Calculated properties

Within r2SCAN on r2SCAN+rVV10 geometries, Mo-site-doped 2H-MoSe2 (P63/mmc) with an atomic ratio Fe/(Mo + Fe) of 4.17% (6.7×10²⁰ cm⁻³) (bulk layered material, dopants in the neutral charge state, periodically repeated, pristine-host r2SCAN+rVV10 cell, C2v (mm2) point symmetry at the dopant site, without SOC) (remark: not checked against measurements; another form is close in energy, and other methods may prefer it) is found to have a shift of the valence band edge on doping (aligned at the host's cores) of 0.031 eV, a spectral weight kept by the valence band edge of 62 %, a share of the valence band edge on Fe of 6.7 %, a spin splitting of the valence band edge (minority minus majority) of -0.076 eV, a shift of the conduction band edge on doping (aligned at the host's cores) of -0.006 eV and a spectral weight kept by the conduction band edge of 77 %. bulk GaSb (F-43m) in which 1.56% of the gallium sites are occupied by zinc (impurity density 2.7×10²⁰ cm⁻³) (periodically repeated neutral impurity, at the pure host's r2SCAN+rVV10 lattice constants, SOC not included) was studied in TASK on r2SCAN geometries (remark: not checked against measurements), where its shift of the valence band edge on doping (aligned at the host's cores) equals 0.039 eV, its spectral weight kept by the valence band edge equals 99 %, its share of the valence band edge on Zn equals 0.7 %, its shift of the conduction band edge on doping (aligned at the host's cores) equals 0.020 eV, its spectral weight kept by the conduction band edge equals 98 % and its share of the conduction band edge on Zn equals 0.2 %. In2O3 (Ia-3) at a substitutional Ce doping level of 1.9×10²¹/cm³ (6.25% of In positions) (neutral dopant in a periodic supercell, site coordinated by 6 O, undoped r2SCAN lattice parameters, site symmetry 2, without SOC) was studied in r2SCAN (remark: not checked against measurements; another form is close in energy, and other methods may prefer it; dopant states pin the Fermi level, so the carrier count is an estimate), where its shift of the valence band edge on doping (aligned at the host's cores) equals -0.075 eV, its spectral weight kept by the valence band edge equals 93 %, its share of the valence band edge on Ce equals 1.4 %, its spin splitting of the valence band edge (minority minus majority) equals 0.001 eV, its shift of the conduction band edge on doping (aligned at the host's cores) equals 0.214 eV and its spectral weight kept by the conduction band edge equals 89 %. Within HSE06 on r2SCAN geometries, 4H-SiC (P63mc) with Mn on 1.56% of the Si sites (7.6×10²⁰ cm⁻³) (periodic array of neutral dopants, site beside 4 C (quasi-cubic), at the undoped r2SCAN lattice, site symmetry 3m, no spin-orbit coupling) (remark: not checked against measurements; another form is close in energy, and other methods may prefer it) is found to have a shift of the valence band edge on doping (aligned at the host's cores) of -0.066 eV, a spectral weight kept by the valence band edge of 87 %, a share of the valence band edge on Mn of 1.1 %, a spin splitting of the valence band edge (minority minus majority) of 0.033 eV, a shift of the conduction band edge on doping (aligned at the host's cores) of 0.007 eV and a spectral weight kept by the conduction band edge of 81 %. Within LAK on r2SCAN+rVV10 geometries, 2H-WSe2 (P63/mmc) with Br on 1.56% of the Se sites (5.0×10²⁰ cm⁻³) (bulk layered crystal, periodic array of neutral dopants, at the undoped r2SCAN+rVV10 lattice, no spin-orbit coupling) (remark: not checked against measurements) is found to have a shift of the valence band edge on doping (aligned at the host's cores) of -0.024 eV, a spectral weight kept by the valence band edge of 99 %, a share of the valence band edge on Br of 0.1 %, a spin splitting of the valence band edge (minority minus majority) of 0.016 eV, a shift of the conduction band edge on doping (aligned at the host's cores) of -0.068 eV and a spectral weight kept by the conduction band edge of 88 %. ZnSe (F-43m) with Br on 6.25% of the Se sites (1.4×10²¹ cm⁻³) (periodic array of neutral dopants, at the undoped r2SCAN lattice, no spin-orbit coupling) was studied in TASK on r2SCAN geometries (remark: not checked against measurements), where its shift of the valence band edge on doping (aligned at the host's cores) equals -0.115 eV, its spectral weight kept by the valence band edge equals 95 %, its share of the valence band edge on Br equals 1.5 %, its shift of the conduction band edge on doping (aligned at the host's cores) equals -0.150 eV, its spectral weight kept by the conduction band edge equals 99 % and its share of the conduction band edge on Br equals 2.1 %. Within TASK on r2SCAN+rVV10 geometries, Mo-site-doped 2H-MoSe2 (P63/mmc) with an atomic ratio Tc/(Mo + Tc) of 4.17% (6.7×10²⁰ cm⁻³) (bulk layered material, dopants in the neutral charge state, periodically repeated, pristine-host r2SCAN+rVV10 cell, C2v (mm2) point symmetry at the dopant site, without SOC) (remark: not checked against measurements; another form is close in energy, and other methods may prefer it) is found to have a shift of the valence band edge on doping (aligned at the host's cores) of -0.025 eV, a spectral weight kept by the valence band edge of 97 %, a share of the valence band edge on Tc of 3.7 % and a spin splitting of the valence band edge (minority minus majority) of 0.049 eV. Mo-doped Zn2SnO4 (P4122), 6.25% Mo_Zn, 1.5×10²¹ cm⁻³ (r2SCAN cell dimensions of the dopant-free crystal, periodic neutral dopants on 6-coordinate sites with O ligands, spin-orbit effects excluded) was studied in r2SCAN (remark: not checked against measurements), where its shift of the valence band edge on doping (aligned at the host's cores) equals -0.093 eV, its spectral weight kept by the valence band edge equals 84 %, its share of the valence band edge on Mo equals 0.4 %, its spin splitting of the valence band edge (minority minus majority) equals 0.022 eV, its shift of the conduction band edge on doping (aligned at the host's cores) equals -0.002 eV and its spectral weight kept by the conduction band edge equals 92 %. Within r2SCAN, GaAs (F-43m) with Hg on 3.12% of the Ga sites (6.9×10²⁰ cm⁻³) (periodic array of neutral dopants, at the undoped r2SCAN lattice, no spin-orbit coupling) (remark: not checked against measurements) is found to have a shift of the valence band edge on doping (aligned at the host's cores) of 0.148 eV, a spectral weight kept by the valence band edge of 89 %, a share of the valence band edge on Hg of 4.7 %, a shift of the conduction band edge on doping (aligned at the host's cores) of 0.042 eV, a spectral weight kept by the conduction band edge of 97 % and a share of the conduction band edge on Hg of 0.5 %. P-4m2 GaAlAs2 with 3.4×10²⁰ C atoms/cm³ occupying 3.12% of the Al positions (ordered alloy phase, periodic dopants in the neutral charge state, undoped r2SCAN lattice vectors, spin-orbit effects omitted) was studied in TASK on r2SCAN geometries (remark: not checked against measurements), where its shift of the valence band edge on doping (aligned at the host's cores) equals 0.013 eV, its spectral weight kept by the valence band edge equals 99 %, its share of the valence band edge on C equals 0.3 %, its spin splitting of the valence band edge (minority minus majority) equals 0.008 eV, its shift of the conduction band edge on doping (aligned at the host's cores) equals -0.042 eV and its spectral weight kept by the conduction band edge equals 91 %. MgZnO2 (Pmc21) with Nb on 12.5% of the Zn sites (2.6×10²¹ cm⁻³) (ordered alloy, periodic array of neutral dopants, at the undoped r2SCAN lattice, site symmetry m, no spin-orbit coupling) was studied in r2SCAN (remark: not checked against measurements; the host is distorted throughout the cell; another form is close in energy, and other methods may prefer it), where its shift of the valence band edge on doping (aligned at the host's cores) equals -0.204 eV, its spectral weight kept by the valence band edge equals 64 %, its share of the valence band edge on Nb equals 0.3 % and its spin splitting of the valence band edge (minority minus majority) equals 0.006 eV. P-4m2 InAlP2 with 6.8×10²⁰ Cd atoms/cm³ occupying 6.25% of the Al positions (ordered alloy phase, periodic dopants in the neutral charge state, undoped r2SCAN lattice vectors, spin-orbit effects omitted) was studied in r2SCAN (remark: not checked against measurements), where its shift of the valence band edge on doping (aligned at the host's cores) equals 0.073 eV, its spectral weight kept by the valence band edge equals 94 %, its share of the valence band edge on Cd equals 1.9 %, its shift of the conduction band edge on doping (aligned at the host's cores) equals 0.062 eV, its spectral weight kept by the conduction band edge equals 97 % and its share of the conduction band edge on Cd equals 1.1 %. In2O3:Y (Ia-3, [Y] = 4.8×10²⁰ cm⁻³, 1.56% of In sites) (neutral dopant in a periodic supercell, site coordinated by 6 O, undoped r2SCAN lattice parameters, site symmetry 2, without SOC) was studied in r2SCAN (remark: not checked against measurements; another form is close in energy, and other methods may prefer it), where its shift of the valence band edge on doping (aligned at the host's cores) equals -0.007 eV, its spectral weight kept by the valence band edge equals 99 %, its share of the valence band edge on Y equals 0.1 %, its shift of the conduction band edge on doping (aligned at the host's cores) equals 0.049 eV, its spectral weight kept by the conduction band edge equals 98 % and its share of the conduction band edge on Y equals 0.3 %. bromine-doped P6₃mc ZnO with 1.39% substitution on the oxygen sublattice (5.9×10²⁰ dopant atoms/cm³) (non-SOC calculation, ordered array of neutral impurities, host at its undoped r2SCAN lattice constants) was studied in LAK on r2SCAN geometries (remark: not checked against measurements), where its shift of the valence band edge on doping (aligned at the host's cores) equals -0.004 eV, its spectral weight kept by the valence band edge equals 96 %, its share of the valence band edge on Br equals 0.1 %, its shift of the conduction band edge on doping (aligned at the host's cores) equals 0.014 eV, its spectral weight kept by the conduction band edge equals 99 % and its share of the conduction band edge on Br equals 0.5 %. Hf-doped cubic SrTiO3 (Pm-3m) with 6.25% of the Ti sites substituted (1.0×10²¹ cm⁻³) (non-SOC calculation, ordered array of neutral impurities, host at its undoped r2SCAN lattice constants) was studied in LAK on r2SCAN geometries (remark: not checked against measurements; forms that distort the whole host were lower), where its shift of the valence band edge on doping (aligned at the host's cores) equals -0.023 eV, its spectral weight kept by the valence band edge equals 100 %, its share of the valence band edge on Hf equals 0.0 %, its shift of the conduction band edge on doping (aligned at the host's cores) equals 0.041 eV, its spectral weight kept by the conduction band edge equals 86 % and its share of the conduction band edge on Hf equals 0.5 %. SiC (polytype 3C, space group F-43m, dopant V, Si-site dopant occupancy 6.25%, concentration 3.0×10²¹ cm⁻³) (neutral dopants in a periodic supercell, lattice constants fixed at the undoped r2SCAN values, -42m site symmetry, without SOC) was studied in r2SCAN (remark: not checked against measurements; another form is close in energy, and other methods may prefer it), where its shift of the valence band edge on doping (aligned at the host's cores) equals -0.229 eV, its spectral weight kept by the valence band edge equals 87 %, its share of the valence band edge on V equals 4.6 %, its spin splitting of the valence band edge (minority minus majority) equals 0.015 eV, its shift of the conduction band edge on doping (aligned at the host's cores) equals 0.010 eV and its spectral weight kept by the conduction band edge equals 81 %. silicon-doped P6₃mc InN with 2.78% substitution on the indium sublattice (8.9×10²⁰ dopant atoms/cm³) (non-SOC calculation, ordered array of neutral impurities, host at its undoped r2SCAN lattice constants) was studied in HSE06 on r2SCAN geometries (remark: not checked against measurements), where its shift of the valence band edge on doping (aligned at the host's cores) equals -0.034 eV, its spectral weight kept by the valence band edge equals 90 %, its share of the valence band edge on Si equals 0.1 %, its shift of the conduction band edge on doping (aligned at the host's cores) equals -0.113 eV, its spectral weight kept by the conduction band edge equals 98 % and its share of the conduction band edge on Si equals 0.9 %. Within LAK on r2SCAN geometries, wurtzite CdS (P63mc) with an Al-for-Cd substitution level of 2.78%, 5.5×10²⁰ per cm³ (periodically repeated neutral impurity, at the pure host's r2SCAN+rVV10 lattice constants, SOC not included) (remark: not checked against measurements) is found to have a shift of the valence band edge on doping (aligned at the host's cores) of -0.037 eV, a spectral weight kept by the valence band edge of 91 %, a share of the valence band edge on Al of 0.1 %, a shift of the conduction band edge on doping (aligned at the host's cores) of -0.055 eV, a spectral weight kept by the conduction band edge of 99 % and a share of the conduction band edge on Al of 1.2 %. Ta-doped Zn2SnO4 (P4122), 25% Ta_Sn, 3.1×10²¹ cm⁻³ (non-SOC calculation, ordered array of neutral impurities, host at its undoped r2SCAN lattice constants) was studied in TASK on r2SCAN geometries (remark: not checked against measurements; dopant states pin the Fermi level, so the carrier count is an estimate), where its shift of the valence band edge on doping (aligned at the host's cores) equals -0.131 eV, its spectral weight kept by the valence band edge equals 96 %, its share of the valence band edge on Ta equals 0.3 %, its shift of the conduction band edge on doping (aligned at the host's cores) equals 0.111 eV, its spectral weight kept by the conduction band edge equals 92 % and its share of the conduction band edge on Ta equals 2.0 %. P-4m2 InAlP2 with 3.4×10²⁰ Si atoms/cm³ occupying 3.12% of the In positions (ordered alloy phase, periodic dopants in the neutral charge state, undoped r2SCAN lattice vectors, spin-orbit effects omitted) was studied in r2SCAN (remark: not checked against measurements), where its shift of the valence band edge on doping (aligned at the host's cores) equals -0.018 eV, its spectral weight kept by the valence band edge equals 97 %, its share of the valence band edge on Si equals 0.1 %, its shift of the conduction band edge on doping (aligned at the host's cores) equals -0.068 eV, its spectral weight kept by the conduction band edge equals 91 % and its share of the conduction band edge on Si equals 4.1 %. InAlP2 (P-4m2) with Mg on 12.5% of the In sites (1.4×10²¹ cm⁻³) (ordered alloy, periodic array of neutral dopants, at the undoped r2SCAN lattice, no spin-orbit coupling) was studied in HSE06 on r2SCAN geometries (remark: not checked against measurements), where its shift of the valence band edge on doping (aligned at the host's cores) equals 0.078 eV, its spectral weight kept by the valence band edge equals 98 %, its share of the valence band edge on Mg equals 0.7 %, its shift of the conduction band edge on doping (aligned at the host's cores) equals 0.089 eV, its spectral weight kept by the conduction band edge equals 99 % and its share of the conduction band edge on Mg equals 1.2 %. Zr-doped Zn2SnO4 (P4122), 6.25% Zr_Zn, 1.5×10²¹ cm⁻³ (neutral dopant in a periodic supercell, site coordinated by 6 O, undoped r2SCAN lattice parameters, site symmetry 2, without SOC) was studied in TASK on r2SCAN geometries (remark: not checked against measurements; another form is close in energy, and other methods may prefer it), where its shift of the valence band edge on doping (aligned at the host's cores) equals -0.109 eV, its spectral weight kept by the valence band edge equals 84 %, its share of the valence band edge on Zr equals 0.2 %, its shift of the conduction band edge on doping (aligned at the host's cores) equals -0.157 eV, its spectral weight kept by the conduction band edge equals 97 % and its share of the conduction band edge on Zr equals 1.0 %. Zn2SnO4 (P4122) with Ta on 6.25% of the Zn sites (1.5×10²¹ cm⁻³) (periodic array of neutral dopants, site beside 6 O, at the undoped r2SCAN lattice, site symmetry 1, no spin-orbit coupling) was studied in HSE06 on r2SCAN geometries (remark: not checked against measurements), where its shift of the valence band edge on doping (aligned at the host's cores) equals -0.090 eV, its spectral weight kept by the valence band edge equals 82 %, its share of the valence band edge on Ta equals 0.3 % and its spin splitting of the valence band edge (minority minus majority) equals 0.009 eV. Within r2SCAN, β-Ga2O3:La (C2/m, [La] = 6.3×10²⁰ cm⁻³, on 1.67% of Ga sites) (r2SCAN cell dimensions of the dopant-free crystal, periodic neutral dopants on 6-coordinate sites with O ligands, spin-orbit effects excluded) (remark: not checked against measurements) is found to have a shift of the valence band edge on doping (aligned at the host's cores) of 0.000 eV, a spectral weight kept by the valence band edge of 94 %, a share of the valence band edge on La of 0.3 %, a shift of the conduction band edge on doping (aligned at the host's cores) of 0.072 eV, a spectral weight kept by the conduction band edge of 95 % and a share of the conduction band edge on La of 0.2 %. Se-doped InAlP2 (P4̅m2), 1.56% Se_P, 3.4×10²⁰ cm⁻³ (ordered alloy phase, periodic dopants in the neutral charge state, undoped r2SCAN lattice vectors, spin-orbit effects omitted) was studied in TASK on r2SCAN geometries (remark: not checked against measurements), where its shift of the valence band edge on doping (aligned at the host's cores) equals -0.024 eV, its spectral weight kept by the valence band edge equals 98 %, its share of the valence band edge on Se equals 0.5 %, its shift of the conduction band edge on doping (aligned at the host's cores) equals -0.048 eV, its spectral weight kept by the conduction band edge equals 88 % and its share of the conduction band edge on Se equals 2.3 %. Te-site-doped 2H-MoTe2 (P63/mmc) with an atomic ratio F/(Te + F) of 2.08% (5.4×10²⁰ cm⁻³) (bulk vdW solid, neutral dopant array, undoped-host lattice parameters from r2SCAN+rVV10, site point group m, SOC off) was studied in r2SCAN on r2SCAN+rVV10 geometries (remark: not checked against measurements; another form is close in energy, and other methods may prefer it), where its shift of the valence band edge on doping (aligned at the host's cores) equals 0.002 eV, its spectral weight kept by the valence band edge equals 97 %, its share of the valence band edge on F equals 0.2 %, its spin splitting of the valence band edge (minority minus majority) equals 0.016 eV, its shift of the conduction band edge on doping (aligned at the host's cores) equals 0.015 eV and its spectral weight kept by the conduction band edge equals 91 %. Within TASK on r2SCAN geometries, bulk AlP (F-43m) in which Mg substitutes for 6.25% of the Al (N_Mg = 1.5×10²¹ cm⁻³) (non-SOC calculation, ordered array of neutral impurities, host at its undoped r2SCAN lattice constants) (remark: not checked against measurements) is found to have a shift of the valence band edge on doping (aligned at the host's cores) of 0.122 eV, a spectral weight kept by the valence band edge of 91 %, a share of the valence band edge on Mg of 1.0 %, a shift of the conduction band edge on doping (aligned at the host's cores) of 0.095 eV, a spectral weight kept by the conduction band edge of 98 % and a share of the conduction band edge on Mg of 0.8 %. Si3Ge (P-4m2) with Pb on 6.25% of the Ge sites (7.5×10²⁰ cm⁻³) (ordered alloy, periodic array of neutral dopants, at the undoped r2SCAN lattice, no spin-orbit coupling) was studied in TASK on r2SCAN geometries (remark: not checked against measurements), where its shift of the valence band edge on doping (aligned at the host's cores) equals 0.051 eV, its spectral weight kept by the valence band edge equals 97 %, its share of the valence band edge on Pb equals 3.8 %, its shift of the conduction band edge on doping (aligned at the host's cores) equals -0.063 eV, its spectral weight kept by the conduction band edge equals 97 % and its share of the conduction band edge on Pb equals 5.2 %. Br-doped wurtzite CdS (P6₃mc) with 6.25% of the S sites replaced by Br (1.2×10²¹ cm⁻³) (periodically repeated neutral impurity, at the pure host's r2SCAN+rVV10 lattice constants, SOC not included) was studied in HSE06 on r2SCAN geometries (remark: not checked against measurements), where its shift of the valence band edge on doping (aligned at the host's cores) equals -0.048 eV, its spectral weight kept by the valence band edge equals 87 %, its share of the valence band edge on Br equals 0.5 %, its shift of the conduction band edge on doping (aligned at the host's cores) equals -0.223 eV, its spectral weight kept by the conduction band edge equals 99 % and its share of the conduction band edge on Br equals 1.9 %. Within r2SCAN, β-Ga2O3 (C2/m) with B on 1.67% of the Ga sites (6.3×10²⁰ cm⁻³) (periodic array of neutral dopants, site beside 4 O, at the undoped r2SCAN lattice, site symmetry m, no spin-orbit coupling) (remark: not checked against measurements; another form is close in energy, and other methods may prefer it) is found to have a shift of the valence band edge on doping (aligned at the host's cores) of -0.005 eV, a spectral weight kept by the valence band edge of 88 %, a share of the valence band edge on B of 0.0 %, a shift of the conduction band edge on doping (aligned at the host's cores) of 0.016 eV, a spectral weight kept by the conduction band edge of 99 % and a share of the conduction band edge on B of 0.2 %. Within TASK on r2SCAN geometries, rutile GeO2 (P42/mnm) doped with Mo on 2.08% of the Ge sites (7.5×10²⁰ cm⁻³) (non-SOC calculation, ordered array of neutral impurities, host at its undoped r2SCAN lattice constants) (remark: not checked against measurements) is found to have a shift of the valence band edge on doping (aligned at the host's cores) of -0.010 eV, a spectral weight kept by the valence band edge of 100 %, a share of the valence band edge on Mo of 0.0 %, a spin splitting of the valence band edge (minority minus majority) of 0.002 eV, a shift of the conduction band edge on doping (aligned at the host's cores) of 0.095 eV and a spectral weight kept by the conduction band edge of 97 %. Within TASK on r2SCAN geometries, ZnTe (F-43m) with Sb on 6.25% of the Te sites (1.1×10²¹ cm⁻³) (periodic array of neutral dopants, at the undoped r2SCAN+rVV10 lattice, no spin-orbit coupling) (remark: not checked against measurements) is found to have a shift of the valence band edge on doping (aligned at the host's cores) of 0.269 eV, a spectral weight kept by the valence band edge of 86 %, a share of the valence band edge on Sb of 16 %, a shift of the conduction band edge on doping (aligned at the host's cores) of 0.138 eV, a spectral weight kept by the conduction band edge of 98 % and a share of the conduction band edge on Sb of 2.6 %.